A neutral Sn-on-Te antisite (3-fold site) in SnGe4Se3Te2 in Cm (30-atom cell, from the pure elements) was studied in PET-MAD-S 1.6 (machine-learned potential) (remark: doubtful: it relaxed to a cell whose proportions differ from the given one's by over 8%), where its E_form equals 1.3 eV.
Within r²SCAN, a neutral O vacancy (site 5 of 5) in NiSe2V2O10 in P-1 (30-atom cell, from the pure elements) is found to have an E_form of 3.4 eV.
The neutral Se vacancy (VSe) (site 6 of 7) in CdZn6Se7 in R3m, no. 160 (42-atom cell, from the pure elements) was studied in r²SCAN+D3(BJ)-ATM (remark: doubtful: it includes the strain energy of another functional's geometry), where its E_form equals 4.0 eV.
Within r²SCAN, the neutral Pd vacancy (VPd) (site 3 of 5) in Pd12AuSn3 in P4/mmm, no. 123 (32-atom cell, from the pure elements) is found to have an E_form of 1.0 eV.
Within LDA, the neutral Ge vacancy (VGe) (site 1 of 2) in GeSi5 in R3, no. 146 (48-atom cell, Si-rich) (remark: doubtful: it includes the strain energy of another functional's geometry) is found to have an E_form of 3.8 eV.
Within TM, the neutral Mg vacancy (VMg) (20-fold site) in Mg3Ag2Al7 in R-3m, no. 166 (48-atom cell, from the pure elements) (remark: doubtful: it includes the strain energy of another functional's geometry) is found to have an E_form of 1.4 eV.
The neutral Cu vacancy (VCu) in L13 Pt3Cu (32-atom cell, Pt-rich) was studied in PBEsol, where its E_form equals 0.8 eV.
Within TM, the neutral Se vacancy (VSe) (site 5 of 5) in ordered Hg0.375Zn0.625S0.375Se0.625 in P3m1, no. 156 (48-atom cell, from the pure elements) (remark: doubtful: it includes the strain energy of another functional's geometry) is found to have an E_form of 3.5 eV.
A neutral As-on-Sb antisite defect (AsSb) (next to 5 In and 1 Sb) in In3AsSb2 in Cm, no. 8 (24-atom cell, from the pure elements) was studied in r²SCAN (remark: doubtful: it includes the strain energy of another functional's geometry), where its E_form equals -0.2 eV.
The neutral Lu vacancy (VLu) (11-fold site) in Lu4B3C4 in P2/m, no. 10 (44-atom cell, from the pure elements) was studied in HSE06 (remark: doubtful: it includes the strain energy of another functional's geometry), where its E_form equals 6.4 eV.
The neutral Ge vacancy (VGe) in Ti3Nb2Ge3 in P63/mcm, no. 193 (32-atom cell, from the pure elements) was studied in PET-MAD-S 1.6 (machine-learned potential), where its E_form equals 3.6 eV.
The neutral La vacancy (VLa) (site 3 of 3) in SrLa3Au4 in P4/mmm, no. 123 (32-atom cell, from the pure elements) was studied in MS0 (remark: doubtful: it includes the strain energy of another functional's geometry), where its E_form equals 2.1 eV.
A neutral In vacancy (site 2 of 2) in MgIn2VO6 in R3 (40-atom cell, from the pure elements) was studied in r²SCAN+D3(BJ)-ATM (remark: doubtful: it includes the strain energy of another functional's geometry), where its E_form equals 2.5 eV.
A neutral Ta vacancy in AgTaO3 in R-3c (40-atom cell, from the pure elements) was studied in r²SCAN, where its E_form equals 14.5 eV.
Within HSE06, a neutral Tl-on-Ta antisite defect (TlTa) in KTl2TaSe4 in I-42m, no. 121 (32-atom cell, from the pure elements) (remark: doubtful: it includes the strain energy of another functional's geometry) is found to have an E_form of 4.7 eV.
Within rMS-RPBEl, a neutral In-on-Au antisite (5-fold site) in Ca2Au3InAl4 in P-4m2 (30-atom cell, from the pure elements) (remark: doubtful: it includes the strain energy of another functional's geometry) is found to have an E_form of 1.7 eV.
Within r²SCAN+D3(BJ), a neutral S-on-Se antisite defect (SSe) (site 5 of 5) in TaSn2SSe5 in P3m1, no. 156 (36-atom cell, from the pure elements) is found to have an E_form of -0.4 eV.
Within PBEsol, a neutral interstitial H atom (H_i) in SrAg2Zn in R3m, no. 160 (32-atom cell, from the pure elements) is found to have an E_form of -0.3 eV.
Within r²SCAN, a neutral Se-on-S antisite defect (SeS) (next to 3 Ge) in ordered Sn0.5Ge0.5SSe in P3m1, no. 156 (24-atom cell, from the pure elements) (remark: doubtful: it includes the strain energy of another functional's geometry) is found to have an E_form of 0.1 eV.
The neutral Mn vacancy (VMn) (next to 4 Nb and 4 Ti) in Ti2NbMn3 in P4/mmm, no. 123 (24-atom cell, from the pure elements) was studied in SevenNet-l3i5 (machine-learned potential), where its E_form equals 1.9 eV.
Within r²SCAN, a neutral Pd self-interstitial (Pd_i) in LaPdCd in P31m, no. 157 (27-atom cell, from the pure elements) is found to have an E_form of 0.6 eV.
A neutral Mn vacancy in MnCO3 in P2/c (40-atom cell, from the pure elements) was studied in r²SCAN (remark: not the ground state), where its E_form equals 4.2 eV.
Within rVV10, a neutral Co self-interstitial (Co_i) in NbCo2Te3 in P21/m, no. 11 (24-atom cell, from the pure elements) is found to have an E_form of 0.6 eV.
A neutral Zn self-interstitial (Zn_i) in zinc metastannate in R32, no. 155 (40-atom cell, from the pure elements) was studied in r²SCAN+D3(BJ)-ATM (remark: doubtful), where its E_form equals 3.5 eV.